AgCa2 (I4/mcm), (100) surface plane, 14.8 Å slab
functional: DFT (LDA)
work function: 1.51 eV

In2Te3 (C2/m), sheet, 2 layers
functional: HISS
electron affinity: 3.93 eV

InLaO (P4/nmm), (100) surface plane, 4.0 Å slab
functional: DFT-r2SCAN
remark: doubtful
work function: 2.80 eV

GeSi9Sn2 (P3m1), neutral silicon vacancy (V_Si) (site 3 of 9), 48-atom cell, μ_i = μ_i(pure element)
functional: DFT-PBEsol
formation energy: 1.34 eV

L12 PdCu3 (Pm-3m), Li substituting for Cu, 16.7% Li
functional: MS1
density of states within about 0.4 eV of the Fermi level: 0.314 states/eV per atom

In3Al2P5 (Cm)
functional: DFT-HSE06
volume: 23.4 Å³/atom

ordered Ga0.5Al0.5Bi (R3m), (11-20) surface plane, 4.5 Å slab
functional: HISS
remark: doubtful: it includes the strain energy of another functional's geometry
surface energy: 0.38 J/m2

AsIn6P5 (Pm), sulfur substituting for phosphorus (S_P) (site 2 of 5), sublattice concentration 1/10
functional: TPSS
remark: doubtful: it includes the strain energy of another functional's geometry
substitution energy: 0.01 eV

ordered Zr0.5Ti0.5N (I41/amd), neutral titanium antisite on the zirconium site (Ti_Zr), 32 atoms per supercell
functional: DFT (LDA)
density of states within about 0.4 eV of the Fermi level: 0.433 states/eV per atom

DyMn2Ge2 (I4/mmm)
functional: DFT-r2SCAN
density of states within about 0.2 eV of the Fermi level: 0.833 states/eV per atom
spin polarisation near the Fermi level: -65.96 %
largest spin moment on one atom: 4.614 μB
experiment: ordered moment = 10.2 μB (for Dy)

Mo8Ru (I4/mmm), neutral molybdenum vacancy (V_Mo) (next to 6 Mo and 2 Ru), 27 atoms per supercell
functional: DFT-HSE06
density of states within about 0.4 eV of the Fermi level: 0.558 states/eV per atom

2H-MoTe2 (P63/mmc), La substituting for Mo, 1 in 8
functional: DFT-r2SCAN
remark: doubtful: it includes the strain energy of another functional's geometry
substitution energy: 0.13 eV